Simulation summary

| Crystal | Symmetry | Method | Result |
|---|---|---|---|
| HfZrVN3 | P3m1 | PET-OMat-S (machine-learned potential) | volume per atom 11.0 Å^3/atom |
| GdOs4Sn6 | I-42m | PBE+U | magnetic moment 0.00 μ_B/atom |